{"compound": "hexagonal ScNi4B", "space_group": "P-6m2", "method": "r2SCAN meta-GGA", "magnetic moment [μB/atom]": 0.0}